{"formula": "Mo₄SSeTe₆", "sg": "Pm, No. 6", "case": "V_{Te}⁰ (site 4 of 6), 24-atom cell, chemical potentials of the pure elements", "xc": "r2SCAN+rVV10", "remark": "doubtful: it includes the strain energy of another functional's geometry", "defect formation energy [eV]": 2.62}
{"formula": "InGaPAs", "sg": "R3m", "case": "neutral In vacancy, 28-atom cell, from the pure elements", "xc": "RPBE", "remark": "doubtful: it includes the strain energy of another functional's geometry", "defect formation energy [eV]": 1.68}
{"formula": "AlCuPt₂", "sg": "Pmmm, No. 47", "case": "V_{Al}⁰, biaxially strained by +1% in the (100) plane (tetragonal {110}), cell of 32 atoms, relative to the elemental phases", "xc": "PET-OMat-S (machine-learned potential)", "defect formation energy [eV]": 3.02}
{"formula": "Al₂O₈SnZn₃", "sg": "Cm, No. 8", "case": "V_{O}⁰ (site 8 of 8), 28-atom cell, chemical potentials of the pure elements", "xc": "DFT-PBEsol", "defect formation energy [eV]": 4.12}
{"formula": "Mg2SnGeO6", "sg": "R3", "case": "neutral O vacancy (site 2 of 2), 40-atom cell, from the pure elements", "xc": "DFT (r2SCAN)", "defect formation energy [eV]": 5.23}
{"formula": "Hf3ZrS8", "sg": "C2/m", "case": "neutral Hf vacancy (site 2 of 2), 24-atom cell, from the pure elements", "xc": "DFT-PBE", "remark": "doubtful: it includes the strain energy of another functional's geometry", "defect formation energy [eV]": 9.01}
{"formula": "Au₆Cs₄S₅", "sg": "P31m, No. 157", "case": "Au_{S}⁰ (3-fold site), 30-atom cell, chemical potentials of the pure elements", "xc": "PET-MAD-S 1.6 (machine-learned potential)", "defect formation energy [eV]": 2.51}
{"formula": "Hf₂O₈SiSn", "sg": "I4̄m2, No. 119", "case": "V_{Sn}⁰, 48-atom cell, chemical potentials of the pure elements", "xc": "optB88-vdW", "remark": "doubtful: it includes the strain energy of another functional's geometry", "defect formation energy [eV]": 9.82}
{"formula": "Chevrel-phase LaMo₆S₈", "case": "La_{Mo}⁰, 30-atom cell, chemical potentials of the pure elements", "xc": "PET-OMat-S (machine-learned potential)", "defect formation energy [eV]": 0.49}
{"formula": "epsilon-NTi₂", "case": "V_{N}⁰, N-rich case, periodic cell with 24 atoms", "xc": "DFT-PBEsol", "remark": "doubtful: it includes the strain energy of another functional's geometry", "defect formation energy [eV]": 4.86}
{"formula": "wurtzite AlN", "sg": "P63mc", "case": "neutral Al interstitial, 48-atom cell, N-rich", "xc": "r2SCAN+D4", "remark": "doubtful: it includes the strain energy of another functional's geometry", "defect formation energy [eV]": 13.44}
{"formula": "AlIn₇N₈", "sg": "Cm, No. 8", "case": "V_{N}⁰ (site 1 of 6), 32-atom cell, chemical potentials of the pure elements", "xc": "PET-MAD-S 1.6 (machine-learned potential)", "defect formation energy [eV]": 1.58}
{"formula": "clausthalite (PbSe)", "case": "V_{Se}⁰, Se-rich case, periodic cell with 32 atoms", "xc": "DFT (r2SCAN)", "remark": "doubtful: it includes the strain energy of another functional's geometry", "defect formation energy [eV]": 2.86}
{"formula": "GeSb₂Te₄", "sg": "R3m, No. 160", "case": "Geᵢ⁰, 28-atom cell, chemical potentials of the pure elements", "xc": "PET-OMat-S (machine-learned potential)", "remark": "doubtful: it includes the strain energy of another functional's geometry", "defect formation energy [eV]": 1.31}
{"formula": "As₃GaIn₂", "sg": "Cm, No. 8", "case": "V_{In}⁰ (site 3 of 4), 36-atom cell, chemical potentials of the pure elements", "xc": "r2SCAN+rVV10", "remark": "doubtful: it includes the strain energy of another functional's geometry", "defect formation energy [eV]": 3.92}
{"formula": "Al₅Ni₂", "sg": "C2/m, No. 12", "case": "V_{Al}⁰ (next to 8 Al and 5 Ni), Ni-rich case, periodic cell with 28 atoms", "xc": "optB88-vdW", "remark": "doubtful: it includes the strain energy of another functional's geometry", "defect formation energy [eV]": 0.02}
{"formula": "Mo₂SSe₃", "sg": "P3̄m1, No. 164", "case": "S_{Mo}⁰ (next to 3 S and 3 Se), 36-atom cell, chemical potentials of the pure elements", "xc": "optB88-vdW", "remark": "doubtful: it includes the strain energy of another functional's geometry", "defect formation energy [eV]": 5.63}
{"formula": "TiMoS4", "sg": "P-6m2", "case": "neutral S vacancy (next to 3 Mo), 24-atom cell, from the pure elements", "xc": "DFT (LDA)", "remark": "doubtful: it includes the strain energy of another functional's geometry", "defect formation energy [eV]": 3.62}
{"formula": "C₂FSc₃", "sg": "P3̄m1, No. 164", "case": "V_{C}⁰, 24-atom cell, chemical potentials of the pure elements", "xc": "DFT-PBEsol", "defect formation energy [eV]": 1.54}
{"formula": "Ta3Al5", "sg": "P4/mmm", "case": "neutral Al vacancy (next to 8 Al and 4 Ta), 32-atom cell, Ta-rich", "xc": "PET-OMat-S (machine-learned potential)", "defect formation energy [eV]": 1.15}
{"formula": "Mo₄SSe₇", "sg": "P3m1, No. 156", "case": "V_{Mo}⁰ (site 1 of 4), 36-atom cell, chemical potentials of the pure elements", "xc": "PBE+D3(BJ)", "defect formation energy [eV]": 5.35}
{"formula": "S₃Sb₄Te₃", "case": "Sb_{S}⁰ (6-fold site) in a sheet, 20-atom cell, chemical potentials of the pure elements", "xc": "r2SCAN+D3(BJ)", "remark": "doubtful: it includes the strain energy of another functional's geometry", "defect formation energy [eV]": 1.46}
{"formula": "As2Se3", "case": "neutral Se-on-As antisite (6-fold site) in a sheet, 30-atom cell, As-rich", "xc": "DFT-PBE", "remark": "doubtful", "defect formation energy [eV]": 1.40}
{"formula": "WMoSi2C4", "sg": "P3m1", "case": "neutral Si vacancy (site 2 of 2), 32-atom cell, from the pure elements", "xc": "DFT (LDA)", "remark": "doubtful: it includes the strain energy of another functional's geometry", "defect formation energy [eV]": 6.67}